| compound | symmetry | case | method | remark | result | expt. |
|---|---|---|---|---|---|---|
| NiPS | Pbcn, orthorhombic | temperature: 300 | Boltzmann equation in r²SCAN+rVV10 | - | mean lattice thermal conductivity at 300 K by the Boltzmann equation in r2SCAN 18.81 W/(m K); lattice thermal conductivity in r2SCAN with dispersion forces at 300 K in the worst direction 1.77 W/(m K); ratio of the best direction's lattice thermal conductivity to the worst's at 300 K by the Boltzmann equation in r2SCAN 16.86; mean width of the phonons, as a share of their frequency, in r2SCAN with dispersion forces at 300 K 0.6 %; share of the lattice thermal conductivity that is tunnelling between modes at 300 K by the Boltzmann equation in r2SCAN 0.93 % | - |
| rock-salt calcia | Fm-3m, cubic | temperature: 300 | Boltzmann equation in r²SCAN | - | mean lattice thermal conductivity at 300 K by the Boltzmann equation in r2SCAN 28.24 W/(m K); lattice thermal conductivity in r2SCAN at 300 K in the worst direction 28.2 W/(m K); ratio of the best direction's lattice thermal conductivity to the worst's at 300 K by the Boltzmann equation in r2SCAN 1.00; mean width of the phonons, as a share of their frequency, at 300 K by the Boltzmann equation in r2SCAN 1.50 %; share of the lattice thermal conductivity that is tunnelling between modes at 300 K by the Boltzmann equation in r2SCAN 1.00 % | thermal conductivity 13.9 W/(m K) (ceramic, pore-free) |
| ScGa2O4 | C2/m, monoclinic | temperature: 300 | Boltzmann equation in r²SCAN | - | mean lattice thermal conductivity at 300 K by the Boltzmann equation in r2SCAN 19.17 W/(m K); lattice thermal conductivity in r2SCAN at 300 K in the worst direction 8.69 W/(m K); ratio of the lattice thermal conductivity in r2SCAN at 300 K in the best direction to that in the worst 4; mean width of the phonons, as a share of their frequency, in r2SCAN at 300 K 1.0 %; share of the lattice thermal conductivity that is tunnelling between modes at 300 K by the Boltzmann equation in r2SCAN 1.36 % | - |
| NbTe3Br | C2/c, monoclinic | temperature: 300 | Boltzmann equation in r²SCAN+rVV10 | - | mean lattice thermal conductivity at 300 K by the Boltzmann equation in r2SCAN 2.15 W/(m K); lattice thermal conductivity in its worst direction at 300 K by the Boltzmann equation in r2SCAN 0.44 W/(m K); ratio of the best direction's lattice thermal conductivity to the worst's at 300 K by the Boltzmann equation in r2SCAN 11.71; mean width of the phonons, as a share of their frequency, at 300 K by the Boltzmann equation in r2SCAN 1.80 %; share of the lattice thermal conductivity that is tunnelling between modes at 300 K by the Boltzmann equation in r2SCAN 4.00 % | - |
| W5MoTe12 | P-62m, hexagonal | temperature: 300 | Boltzmann equation in r²SCAN+rVV10 | relaxed again to a c axis 6% shorter than its try's | mean lattice thermal conductivity at 300 K by the Boltzmann equation in r2SCAN 16.57 W/(m K); lattice thermal conductivity in its worst direction at 300 K by the Boltzmann equation in r2SCAN 2.12 W/(m K); ratio of the best direction's lattice thermal conductivity to the worst's at 300 K by the Boltzmann equation in r2SCAN 11.23; mean width of the phonons, as a share of their frequency, at 300 K by the Boltzmann equation in r2SCAN 0.34 % | - |
| AlSi2ON3 | P21/m, monoclinic | temperature: 300, grain: 20 | Boltzmann equation in r²SCAN | - | mean lattice thermal conductivity at 300 K by the Boltzmann equation in r2SCAN 118.83 W/(m K); lattice thermal conductivity in its worst direction at 300 K by the Boltzmann equation in r2SCAN 75.81 W/(m K); ratio of the best direction's lattice thermal conductivity to the worst's at 300 K by the Boltzmann equation in r2SCAN 2.58; mean width of the phonons, as a share of their frequency, at 300 K by the Boltzmann equation in r2SCAN 0.25 %; share of the lattice thermal conductivity that is tunnelling between modes at 300 K by the Boltzmann equation in r2SCAN 0.17 %; mean lattice thermal conductivity in r2SCAN at 300 K in grains of 20 nm 20.1 W/(m K) | - |
| Cu2AuVSe4 | P31, trigonal | temperature: 300 | Boltzmann equation in r²SCAN | - | mean lattice thermal conductivity at 300 K by the Boltzmann equation in r2SCAN 1.12 W/(m K); lattice thermal conductivity in its worst direction at 300 K by the Boltzmann equation in r2SCAN 1.09 W/(m K); ratio of the best direction's lattice thermal conductivity to the worst's at 300 K by the Boltzmann equation in r2SCAN 1.06; mean width of the phonons, as a share of their frequency, at 300 K by the Boltzmann equation in r2SCAN 2.54 %; share of the lattice thermal conductivity that is tunnelling between modes at 300 K by the Boltzmann equation in r2SCAN 8.08 % | - |
| Ga2Te5 (digallium pentatelluride) | C2/m, monoclinic | temperature: 300 | Boltzmann equation in r²SCAN+rVV10 | - | mean lattice thermal conductivity at 300 K by the Boltzmann equation in r2SCAN 2.84 W/(m K); lattice thermal conductivity in its worst direction at 300 K by the Boltzmann equation in r2SCAN 0.81 W/(m K); ratio of the best direction's lattice thermal conductivity to the worst's at 300 K by the Boltzmann equation in r2SCAN 7.56; mean width of the phonons, as a share of their frequency, at 300 K by the Boltzmann equation in r2SCAN 1.87 %; share of the lattice thermal conductivity that is tunnelling between modes at 300 K by the Boltzmann equation in r2SCAN 1.96 % | - |